Computed values

a-SiC:H (42 at.% H, Si₄₀C₄₄H₆₀), reaction Si-Si + HF → Si-F + H-Si of one molecule with one Si-Si bond, at one 2.49 Å bond picked for a low product, with the attacked Si bonded to 1 H, 2 C and 1 Si, and the leaving Si to 3 C and 1 Si at angles of 98°, 107° and 135° to the bond / r²SCAN+rVV10 (remark: this method missed its lab check on reaction energies; the glass is a bond-switching model) / energy change on reaction, starting from the free gas and the gas-free glass (negative when favoured) -2.19 eV
F-terminated Si(100)-(2×1) (one F per dimer atom), etch step (*Si)SnF3 + F2(g) → *SiF + SnF4(g) (F2 breaking the last Sn-Si back bond; once the site has reacted with 2 F2; Sn in place of the reacting Si atom), simulation box with 1.18 nm² in-plane area / r²SCAN+rVV10 (remark: not checked against measurements; may include the relief of strain in an etched pit) / overall reaction energy (isolated reactants to isolated products) -5.51 eV